formula; space group; case; method; remark; result
diamond-cubic Ge; Fd-3m; C on Ge's site next to S on Ge's site, at the measured lattice, charge 0, C3v symmetry, local vibrational mode: the highest of 2, 2-fold degenerate; RPBE; -; harmonic frequency calculated in the 64-atom host supercell with one k-point 685 cm⁻¹
[Pt(C2H8N2)2]²⁺ in aqueous solution; -; "square planar, singlet, ligand bound by 4 amine N; ligand, in any protonation state: ethylenediamine"; ωB97M-V/SMD//B3LYP-D4 with 12 explicit outer waters; -; summed IAO partial charge of the outer waters 0.20 e
Hf on Si's site near the interface of monoclinic HfO2(001) on amorphous SiO2; -; 1.6 Å from interface 2 in a-SiO2, coordinated by 4 O; HSE06; "one site in one model; includes a wider rearrangement of the stack; not converged with the cell's size; this method missed its lab check"; U_eff = E(q+1) + E(q−1) − 2E(q) at q = -1 0.07 eV
CoSi; P213; unsupported 1.75-nm-thick nanosheet with (100) faces, made, 32 atomic planes, top and bottom Co/Si-terminated and truncated 0.87 Å above the next Co/Si plane, ordered O adatoms on the top face at a coverage of 5.2 nm⁻², 300 K, in-plane transport along the better-conducting <100> axis; r2SCAN; "not checked against measurements; magnetic here, unlike the bulk, perhaps spuriously"; "conductance per unit width in the ballistic limit 3.34 G₀/nm; Sharvin conductance per unit cross section G_Sh/A 0.148 ×10¹⁵ S/m²; per-area ballistic conductance ratio (G/A)/(G/A)_bulk 2.25; σ/σ_bulk in the constant relaxation time approximation with τ = τ_bulk 2.40; majority-spin ballistic conductance fraction G_maj/(G_maj + G_min) 57 %"
zinc-blende ZnS; F-43m; C on S's site; HSE06; this charge state isn't settled; "shortest C–Zn bond length, q = 0 2.04 Å; off-center displacement of C (charge state 0) 0.09 Å; shortest C–Zn bond length, q = -1 1.98 Å; off-center displacement of C (charge state -1) 0.09 Å"
CHC adlayer on Al-terminated Ni2Al3(10-11); -; lateral cell area: 1.21 nm²; r2SCAN+rVV10//rev-vdW-DF2; not checked against measurements; "E_f per adsorbate at 0.8 nm⁻² (average, referenced to CH4(g) and H2(g)) 2.93 eV; E_f per adsorbate at 1.7 nm⁻² (average, referenced to CH4(g) and H2(g)) 2.95 eV; E_f per adsorbate at 3.3 nm⁻² (average, referenced to CH4(g) and H2(g)) 3.11 eV; E_f per adsorbate at 4.1 nm⁻² (average, referenced to CH4(g) and H2(g)) 3.15 eV; E_f per adsorbate at 5.8 nm⁻² (average, referenced to CH4(g) and H2(g)) 3.47 eV; E_f per adsorbate at 6.6 nm⁻² (average, referenced to CH4(g) and H2(g)) 3.58 eV"
NbB2; P6/mmm; vacancy-mediated migration of Fe, replacing niobium, with a niobium-site vacancy as its partner; RPBE on r2SCAN geometries; "the same calculation in r2SCAN missed its lab check; an upper bound"; E_a for diffusion at constant c_v 4.56 eV
InP; F-43m; ordered alloy formed by replacing 1 out of every 8 P atoms with As, charge-neutral In8P7As cell with F-43m symmetry, under [111] uniaxial tensile stress, remaining stresses zero; RPBE; "not checked against measurements; earlier instabilities weren't tested"; "ideal tensile strength (first maximum of the true stress) 8.97 GPa; engineering strain corresponding to the ideal tensile strength 15 %; ideal tensile strength change (σ_alloy − σ_host)/σ_host -3.5 %"